Simulation summary

DFT-HSE06 predicts that Pb$_{2}$MnTeO$_{6}$ (Fm$\bar{3}$m) (remark: not the ground state) has a crystallographic density D$_{x}$ of 8.683 g/cm3, a mean nearest-neighbour distance of 2.126 Å, an a-axis length of 8.093 Å and an average of the 12 shortest interatomic distances from the Pb site of 2.863 Å. In experiments on it, the density is 8.643 g/cm³ (cubic, single crystal, X-ray density). DFT-HSE06 gives ZrNbZn6 (P4/mmm) a density of states within about 0.2 eV of the Fermi energy of 0.409 states/eV per atom. DFT-PBEsol predicts that AlSc$_{4}$Zr (P4/mmm) has a ρ$_{0λ}$ within the basal plane of 15.35 10⁻¹⁶ Ω m², a (ρλ)_c of 20.27 10⁻¹⁶ Ω m², a ν$_{H}$ of 0.260, a polycrystalline longitudinal sound velocity of 5.650 km/s, a transverse elastic wave velocity in the polycrystal of 3.216 km/s and a θ$_{D}$ from elastic constants of 380.9 K. r2SCAN+SOC predicts that HfTi$_{3}$N$_{2}$ (Imma) has a mean atomic volume of 13.1 Å³/atom. DFT-HSE06 predicts that LaTaSbO (P4/nmm) has a density of states within about 0.2 eV of the Fermi energy of 0.526 states/eV per atom. r2SCAN+SOC predicts that Cs$_{3}$K$_{2}$AgSb$_{2}$ (R$\bar{3}$m) (-3% (0001) biaxial strain) has an E$_{strain}$ of 9.912 meV per atom and a mean in-plane stress (negative in compression) of -1.347 GPa. optB88-vdW+U+SOC predicts that MnTe (Cmc2$_{1}$) (-2.4% (100) biaxial strain) has a largest local spin magnetic moment μ$_{spin}$ of 4.475 μ_B and a largest absolute orbital contribution to an atom's magnetic moment of 0.018 μ_B. Experimentally, unstrained MnTe (NiAs type, P63/mmc) has an ordered moment of 5 μB (for Mn). PET-OMat-S (machine-learned potential) predicts that Hf4V3MoGa4 (I-42m) has a transverse elastic wave velocity in the polycrystal of 2.021 km/s and a θ$_{D}$ from elastic constants of 263.2 K. DFT-PBEsol predicts that MgAg$_{2}$SiSe$_{4}$ (Pmn2$_{1}$) has an E$_{f}$ of -0.48 eV atom⁻¹. DFT-r2SCAN predicts that In$_{5}$As$_{4}$Sb (R3m) has a mean atomic volume of 29.8 Å³/atom. PBEsol+D3(BJ) predicts that Ca$_{2}$ZnNAs (P2$_{1}$/m) (remark: doubtful: it includes the strain energy of another functional's geometry) has an E$_{f}$ of -0.99 eV atom⁻¹. DFT-PBEsol gives Cu$_{2}$HgSiS$_{4}$ (Pc) (sheared by +4.5% between the [001] and [010] axes) a lowest ω$_{opt}$(Γ) (< 0 if imaginary) of 37.74 cm^-1. SevenNet-0 (machine-learned potential) predicts that BaSrZnWO$_{6}$ (F$\bar{4}$3m) has a lowest ω$_{opt}$(Γ) (< 0 if imaginary) of -91.62 cm^-1. DFT-r2SCAN gives ScPt$_{2}$Al$_{3}$ (P6/mmm) (at the lattice parameters of YPt$_{2}$Al$_{3}$) (remark: without LO-TO splitting) a highest Γ-point phonon frequency of 472 cm^-1. HSE06+D3 gives HgPSeS$_{2}$ (C2/m) a calculated energy gap of 1.41 eV. DFT-HSE06 predicts that TlSnI₃ (thallium tin triiodide) (R3̄) has a calculated energy gap of 2.84 eV.